Computed values

r2SCAN+rVV10 gives BaAgP in P-6m2 an elastic constant (C11) of 125 GPa, an elastic constant (C12) of 43.9 GPa, an elastic constant (C13) of 25.9 GPa, an elastic constant (C33) of 96.2 GPa and an elastic constant (C44) of 27.9 GPa.
r2SCAN+rVV10 predicts that GeO in Imm2 (remark: elastically unstable) has an elastic constant (C44) of -4.1 GPa, an elastic constant (C55) of 32.1 GPa and an elastic constant (C66) of -3.5 GPa.
DFT (r2SCAN) predicts that NdCrOS2 in C2/m has an elastic constant (C46) of -1.5 GPa.
r2SCAN+rVV10 predicts that C10H12Nd2O14 in P-1 has an elastic constant (C44) of 18.4 GPa, an elastic constant (C55) of 16.3 GPa, an elastic constant (C66) of 15.3 GPa, an elastic constant (C14) of 10.2 GPa, an elastic constant (C15) of 10.4 GPa and an elastic constant (C16) of 7.7 GPa.